WC predicts that Se5TaV (space group I4mm) has a near-Fermi-level density of states (DOS, window half-width ≈ 0.2 eV) of 0.663 states/eV per atom and a highest spin moment of any atom of 0.001 Bohr magnetons. rev-vdW-DF2 predicts that NbReS4 (space group P-6m2) has a near-Fermi-level density of states (DOS, window half-width ≈ 0.2 eV) of 0.758 states/eV per atom. LDA predicts that CGaMo2 MAX phase (space group P6_3/mmc) (+1.5% biaxial strain in the (0001) plane) has a near-Fermi-level density of states (DOS, window half-width ≈ 0.2 eV) of 0.572 states/eV per atom. LDA gives N3NbTa2 (space group Cm) (-2.4% biaxial strain in the (001) plane) (remark: doubtful) a near-Fermi-level density of states (DOS, window half-width ≈ 0.2 eV) of 0.061 states/eV per atom. PW91 gives NiAs-type molybdenum mononitride (+4.5% shear strain between [1-100] and [11-20]) a near-Fermi-level density of states (DOS, window half-width ≈ 0.2 eV) of 0.503 states/eV per atom, a mean Fermi velocity ⟨v_F⟩ of 6.632 10⁵ m/s, an E(ε) − E(0) of 12.62 meV per atom and a shearing stress of 8.612 GPa. LDA predicts that ThCr2Si2-type As2LaPd2 has a near-Fermi-level density of states (DOS, window half-width ≈ 0.2 eV) of 0.313 states/eV per atom. LAK gives Ga2Y (space group P6/mmm) (-3% uniaxial strain along [0001]) a near-Fermi-level density of states (DOS, window half-width ≈ 0.2 eV) of 0.423 states/eV per atom, a mean Fermi velocity ⟨v_F⟩ of 6.490 10⁵ m/s and a uniaxial stress (+ tensile, − compressive) of -3.644 GPa. r2SCAN gives CMoNTi (space group P3m1) (-1% uniaxial strain along [1-100]) a near-Fermi-level density of states (DOS, window half-width ≈ 0.2 eV) of 0.343 states/eV per atom. optB88-vdW predicts that aluminum (space group I-43d) (remark: doubtful) has a near-Fermi-level density of states (DOS, window half-width ≈ 0.2 eV) of 0.413 states/eV per atom. PBEsol+SOC predicts that a nanosheet of SSnTe has a near-Fermi-level density of states (DOS, window half-width ≈ 0.2 eV) of 0.607 states/eV per atom. PBE gives Nb2CN (space group Imm2) a near-Fermi-level density of states (DOS, window half-width ≈ 0.2 eV) of 0.519 states/eV per atom and a mean Fermi velocity ⟨v_F⟩ of 3.389 10⁵ m/s. PBEsol predicts that LaNi2Si3 (space group P6/mmm) has a near-Fermi-level density of states (DOS, window half-width ≈ 0.2 eV) of 0.467 states/eV per atom. PBEsol gives GePt2Si (space group P2_1/m) a near-Fermi-level density of states (DOS, window half-width ≈ 0.2 eV) of 0.263 states/eV per atom. PBEsol predicts that LaAuGe (space group P63mc) (remark: doubtful) has a near-Fermi-level density of states (DOS, window half-width ≈ 0.2 eV) of 0.190 states/eV per atom. LDA predicts that Li3Mg (space group Fm-3m) has a near-Fermi-level density of states (DOS, window half-width ≈ 0.2 eV) of 0.527 states/eV per atom, a mean Fermi velocity ⟨v_F⟩ of 7.288 10⁵ m/s, a G_Hill of 7.10 GPa, an aggregate Young's modulus Y (VRH) of 19.14 GPa, a single-crystal elastic constant C11 of 23.29 GPa and a single-crystal elastic constant C12 of 19.89 GPa. r2SCAN gives tantalum disilicide (space group I4/mmm) a near-Fermi-level density of states (DOS, window half-width ≈ 0.2 eV) of 0.257 states/eV per atom and a mean Fermi velocity ⟨v_F⟩ of 8.191 10⁵ m/s.